DFT results

r2SCAN gives titanium on the chromium site (Ti_Cr) in CrN (chromium(III) nitride) (I4/mmm) (substituted fraction x = 1/16) (remark: doubtful: the moment doesn't fit the electron count, so bands are partly filled on this k-mesh) a calculated gap between filled and empty levels of 0.000 eV.
r2SCAN predicts that a neutral zirconium vacancy (V_Zr) (8-fold site) in Sc-Zr-Sn compound ScZr3Sn2 (P-4m2) (24-atom supercell) has a mean outward shift of the defect site's first shell of neighbours of -0.135 Å and a largest shift of a host atom of 0.333 Å.
PBEsol predicts that K4ThO4 (potassium thorium oxide) (C2/m) (remark: without LO-TO splitting) has a top optical phonon of 496 cm-1.
PET-MAD-S 1.6+D3(BJ) (machine-learned potential) gives CuInSnTe2Se2 (P1) a volume of 29.2 Å³/atom.
BEEF-vdW gives Sr2YCu3O6 (P4/mmm) a calculated band gap of 0.00 eV.
PBEsol predicts that the (101) surface of Co2CuAl3 (P4/mmm) (5.4 Å film) has a density of states within about 0.2 eV of the Fermi level of 0.690 states/eV per atom, a spin polarisation near the Fermi level of -18.42 % and a largest spin moment on one atom of 0.755 μB.
LDA gives a (001)-oriented slab of ZrMnGe (zirconium manganese germanide) (≈14-Å-thick layer, indices in the ordered crystal's lattice basis) (remark: doubtful) a work function of 3.17 eV.
rMS-RPBEl gives the (110) surface of ordered SrMg0.5Zn0.5 (P4/mmm) (5.5 Å thick film) (remark: doubtful: it includes the strain energy of another functional's geometry) a surface energy of 0.42 J/m2.
PBEsol gives ZrAuGe2 (C2/m) a density of states within about 0.4 eV of the Fermi level of 0.437 states/eV per atom.
OFR2 predicts that the (100) surface of La-Pt-In-Ga compound LaPtInGa2 (P4/nmm) (8.8 Å thick film) (remark: doubtful: it includes the strain energy of another functional's geometry) has a surface energy of 1.10 J/m2.
r2SCAN gives ZnTiN2 (zinc titanium nitride) (Pna21) an energy of formation of -1.07 eV/atom.
N12 gives a neutral P vacancy (site 4 of 8) in GaAl7P8 (P3m1) (64-atom cell) (remark: doubtful: the moment doesn't fit the electron count, so bands are partly filled on this k-mesh) a net spin moment of the cell of 0.558 μB and a largest spin moment on one atom of 0.026 μB.